Simulation summary

We ran SevenNet-0 (machine-learned potential) on Mg9InGa2 in P4/mmm and found that its elastic tensor component C44 is 6.43 GPa, its Hill-averaged Poisson ratio is 0.408, its longitudinal acoustic velocity (polycrystalline average) is 4.018 km/s, its transverse acoustic velocity vT in polycrystalline form is 1.581 km/s and its θD from elastic constants is 192.3 K.